optB88-vdW//rev-vdW-DF2 run on CH2CH2OH on Rh(111) + 2.5 Me-amd/nm² precoverage, 1.57 nm² cell, Me-amd: N,N'-dimethylacetamidinate (remark: the same calculation in rev-vdW-DF2 missed its lab check on clean surfaces) finished: E_f [CH4(g)/H2O(g)/H2(g) reference] = 1.43 eV
HSE06 hybrid DFT run on interstitial H near the interface of amorphous HfO2 on amorphous SiO2, 4.0 Å into the amorphous HfO2 from interface 1, bonded to 1 O at charge +2, bonded to 3 Hf at charge -1, Fermi level at the VBM of amorphous HfO2, against H2 molecules (remark: one site in one model; not checked against measurements) finished: E^f (q = +1) = -3.17 eV
RPBE//rev-vdW-DF2 run on incoming C atom adsorbed on Ir(111) with 5.8 O per nm² already on the surface, lateral cell area: 1.03 nm² (remark: the same calculation in rev-vdW-DF2 missed its lab check on clean surfaces) finished: formation energy referenced to gas-phase CH4 and H2 = 2.28 eV, E_ads − E_ads(clean surface), positive if weaker = 0.54 eV
r2SCAN+rVV10//rev-vdW-DF2 run on CHOH adsorbed on the Ru(10-15) surface with 1.8 preadsorbed Cp ligands per nm², lateral cell area: 1.69 nm² (remark: the same calculation in rev-vdW-DF2 missed its lab check on clean surfaces) finished: E_f [CH4(g)/H2O(g)/H2(g) reference] = 0.86 eV
HSE06 hybrid DFT run on extra O atom at an interstitial site near the amorphous HfO2/amorphous InGa3Zn2O8 interface, 6.3 Å into the amorphous InGa3Zn2O8 from interface 1, bonded to 1 Ga + 1 O at charge +1, bonded to 1 Ga + 1 In + 2 Zn at charge -2, Fermi level at the VBM of amorphous InGa3Zn2O8, against O2 molecules (remark: one site in one model; not checked against measurements) finished: E^f (q = +1) = -0.61 eV, E^f (q = 0) = 0.67 eV
r2SCAN meta-GGA run on C_Si near the interface of SiO2 with the polar (0001) and (000-1) faces of 4H-SiC, 2.3 Å into the amorphous SiO2 from interface 2, the C face, (000-1), of 4H-SiC against SiO2, at a site bonded to 4 O, Fermi level at the VBM of 4H-SiC, against graphite and Si (remark: one site in one model; includes a wider rearrangement of the stack; involves a charge that breaks a bond of the interface's own; not converged with the cell's size; not checked against measurements) finished: E^f (q = -1) = 9.85 eV, E^f (q = -2) = 11.98 eV
rev-vdW-DF2 run on SiHI2(ads) on TaSi2(10-12) with Si termination and a precoverage of 11.8 Si/nm², lateral cell area: 1.53 nm² (remark: this method missed its lab check on clean surfaces) finished: E_f [HI(g)/SiH4(g)/H2(g) reference] = -2.59 eV
optB88-vdW//rev-vdW-DF2 run on atomic O on N(CH3)2-precovered Mo(321) (3.6 N(CH3)2/nm²), lateral cell area: 1.11 nm² (remark: the same calculation in rev-vdW-DF2 missed its lab check on clean surfaces) finished: formation energy referenced to gas-phase H2O and H2 = -1.85 eV, E_ads − E_ads(clean surface), positive if weaker = 0.04 eV
HISS run on amorphous indium gallium zinc oxide (In:Ga:Zn = 2:1:1 in atomic ratio) with interstitial oxygen, at a site where it sits at charge 0 as a peroxide ion, one O bonded to In at 2.25 and 2.34 Å, the other O to In at 2.23, 2.29 and 2.30 Å, EF at the CBM, referenced to ½O2 (remark: a learned potential made the glass; not checked against measurements, and a related check on crystals missed; one site in one model; includes a lasting rearrangement of the glass) finished: defect formation energy E^f[X^q] for q = -2 = -1.66 eV
HSE06 hybrid DFT run on N on O's site near the interface of amorphous SiO2 on amorphous InGaZnO4, 2.5 Å into the amorphous InGaZnO4 from interface 1, at a site bonded to 1 Ga + 1 In + 1 Zn, Fermi level at the VBM of amorphous InGaZnO4, against N2 molecules and O2 molecules (remark: one site in one model; a nearby site is lower; a lower state of another sort isn't counted; includes a wider rearrangement of the stack; not converged with the cell's size; not checked against measurements) finished: E^f (q = +3) = -0.45 eV
optB88-vdW//rev-vdW-DF2 run on cyclic surface species cyclo[CH2CH2CH2CH2CH2CH] on the mixed aluminum/ruthenium-terminated RuAl(110) face (remark: the same calculation in rev-vdW-DF2 missed its lab check) finished: formation energy referenced to gas-phase CH4 and H2 = 3.92 eV
HSE06 hybrid DFT run on extra O atom at an interstitial site near the amorphous Al2O3/amorphous In3GaZn2O8 interface, 2.7 Å into the amorphous In3GaZn2O8 from interface 1, bonded to 1 In + 1 O + 1 Zn at charge +1, bonded to 2 Ga + 1 In at charge -2, Fermi level at the VBM of amorphous In3GaZn2O8, against O2 molecules (remark: one site in one model; not converged with the cell's size; not checked against measurements) finished: E^f (q = -2) = 4.24 eV
r2SCAN meta-GGA run on Ni on Si's site near the interface of pseudomorphic Si0.75Ge0.25 on Si(001), 2.1 Å into the Si0.75Ge0.25 from interface 1, at a site bonded to 4 Si, Fermi level at the VBM of Si0.75Ge0.25, against fcc Ni and Si (remark: one site in one model; not checked against measurements) finished: E^f (q = +1) = 1.74 eV, E^f (q = 0) = 1.57 eV, E^f (q = -1) = 1.84 eV, E^f (q = -2) = 2.48 eV
rev-vdW-DF2 run on CH3C(C)NC(CH2)NC(CH2)CH2 adsorbed on Al/Cu-terminated η2-CuAl(001) (axes b < c < a) (remark: this method missed its lab check) finished: E_f [CH4(g)/NH3(g)/H2(g) reference] = 8.61 eV
r2SCAN+rVV10//rev-vdW-DF2 run on atomic C adsorbed on Al-terminated D023-ZrAl3(110) (remark: the same calculation in rev-vdW-DF2 missed its lab check) finished: formation energy referenced to gas-phase CH4 and H2 = 2.18 eV
HSE06 hybrid DFT run on oxygen vacancy (V_O) close to the interface of indium-terminated InP(001) with HfO2, 3.3 Å into the amorphous HfO2 from interface 1, the upper cation-terminated (001) face of InP against HfO2, at a site bonded to 4 Hf, Fermi level at the VBM of InP, against O2 molecules (remark: one site in one model; not checked against measurements) finished: E^f (q = +1) = 4.05 eV, E^f (q = 0) = 6.02 eV